DFT results

- amorphous 4:2:3 indium-gallium-zinc oxide, O atom (bonded to 1 In, 1 Ga and 2 Zn at 1.91 to 2.21 Å), melt-quench model no. 2, without defects: r2SCAN meta-GGA (remark: such values missed their lab check; a learned potential made the glass) oxygen-17 quadrupolar coupling C_Q 2.63 MHz, asymmetry parameter η of the electric field gradient tensor 0.84
- monoclinic HfO<sub>2</sub>, Co<sub>i</sub>, total magnetic moment 2 μB for q = +1 and 1 μB for q = 0, metastable configuration at q = +1: HISS (remark: such values missed their lab check) vertical defect-to-conduction-band transition energy, initial charge 0 2.63 eV
- reaction CoCl* + H* → Co* + HCl* on Si-terminated CoSi2(111) precovered with 8.1 Cl per nm², supercell area of 1.12 nm²: optB88-vdW//rev-vdW-DF2 (remark: the same calculation in rev-vdW-DF2 missed its lab check on clean surfaces' barriers; the layer rearranges into a higher form than its reference, and a lower one may exist; only an estimate, as no saddle converged) coverage-induced shift of the transition-state energy from its clean-surface value, both relative to the gas phase 2.42 eV
- missing nitrogen atom near the interface of Al<sub>0.25</sub>Ga<sub>0.75</sub>N coherently grown on GaN(0001), 6.1 Å from interface 1 into the Al<sub>0.25</sub>Ga<sub>0.75</sub>N facing the Ga-polar (0001) face of GaN, bonded to 1 Al plus 3 Ga: HSE06 hybrid DFT (remark: one site in one model; a metastable level; this method missed its lab check) E<sub>T</sub>,vert(+2→+1) − E<sub>V</sub>(GaN) 1.45 eV, lattice relaxation energy following the vertical +2 → +1 transition 1.00 eV, mass-weighted displacement ΔQ between charge states +2 and +1 3.7 amu^½ Å
- amorphous Si<sub>2</sub>N<sub>2</sub>O surface terminated with 1.7 NH<sub>2</sub>, 3.4 OH and 3.4 NH groups per nm², reaction N-H* + PCl3 → N-PCl2* + HCl, A = 1.18 nm², P = 10 Pa: transition-state theory on optB88-vdW//r2SCAN+rVV10 (remark: r2SCAN+rVV10 missed its lab check on sticking probabilities; its edge-sharing tetrahedra may be unusually reactive; one patch of a glass that a learned potential made; the saddle covers only part of the step; the slab has a lower form) Arrhenius activation energy E<sub>a</sub> with the adsorbed state as initial state, T = 250 °C 0.91 eV, log k (base 10, k in s⁻¹) for the surface reaction from the adsorbed state at 250 °C 2.3, log10 of the reaction probability per impingement at T = 250 °C -8.5
- a free-standing (111) film of 5 cation layers cut from polar orthorhombic (Pca21) ZrO2, polar axis c, with 4 × (O replaced by NH) on each face per 46 Å² cell: r2SCAN+rVV10 (remark: not checked against measurements; includes the effect of the field from its faces' net charge) half the slab's total excess 2D stress along the 7.17 Å lattice vector (tensile positive) 0.82 N/m, excess in-plane normal force per unit width per face perpendicular to the 7.17 Å cell edge (positive in tension) 2.02 N/m, absolute off-diagonal in-plane component of the excess stress tensor per face, with one axis along the 7.17 Å cell edge 0.15 N/m
- dissociative electron attachment to gas-phase GeHBr<sub>2</sub> yielding H⁻ and GeBr<sub>2</sub>: ωB97M-V//ωB97X-D3(BJ) (remark: not checked against measurements) minimum energy thermochemically required for the reaction at 0 K 0.55 eV
- tetragonal (P42/nmc) ZrO2 with Ce on 6.25% of the cation sites, stress-free, one quasi-random Zr30Ce2O64 cell: HSE06 hybrid DFT (remark: not checked against measurements) pseudocubic short-axis length 5.095 Å, intermediate-length cell edge in the pseudocubic setting 5.097 Å, longest pseudocubic axis 5.218 Å
- bixbyite In<sub>2</sub>O<sub>3</sub>, (H<sub>i</sub>–V<sub>O</sub>) defect complex, total magnetic moment 1 μB for q = +2 and 0 μB for q = +1, metastable configuration at q = +2: DD-r2SCAN (remark: one charge is never the lowest (negative U); the pair isn't bound at some charges; one vibration describes it poorly; the host also self-traps holes; such barriers missed their lab check, and real ones can be far lower) ΔE<sub>b</sub> for hole capture, q = +1 (classical, from potential energy curves along the configuration coordinate) 0.10 eV
- amorphous 3:2:1 indium-gallium-zinc oxide, O atom (bonded to 3 In and 1 Ga; 3.30 Å from the defect) at interstitial H (charge -1; as a hydroxyl; nearest metals Zn at 2.5 Å, Ga at 2.5 Å, In at 2.7 Å, In at 2.8 Å and Ga at 3.0 Å): r2SCAN meta-GGA (remark: not checked against measurements; a learned potential made the glass; metals trap two of the electrons, and in HSE06 such forms are almost never as stable as charge +1; without the cell's charged background, about 0.2 eV higher per unit of positive charge; with the core hole its sign may differ) initial-state oxygen 1s core-electron binding energy minus its mean value in the film without defects 0.11 eV, initial-state O 1s core-level binding energy shift relative to the same atom in the defect-free structure 0.35 eV
- SiO<sub>2</sub> (amorphous, 4.1 surface OH per nm²), C atom (in a molecule with no bond to the surface; bonded to 3 H and Si; one of 3 alike) of intact adsorbed SiMe3Cl, coverage = 0.69/nm2: PBEsol ΔSCF on r2SCAN+rVV10 geometries (remark: not checked against measurements; one small patch, and a learned potential made the glass; the surface is metastable, as it has a lower form) C 1s CLS (ref.: C bonded to 3 H and 1 Si in gas-phase TMSCl) -0.72 eV
- C<sub>2</sub>H<sub>5</sub>(ads) → CH<sub>3</sub>(ads) + CH<sub>2</sub>(ads) on NiSi(010) (Ni–Si termination, axis order b < a < c): RPBE//rev-vdW-DF2 reaction barrier measured from the adsorbed reactant 2.23 eV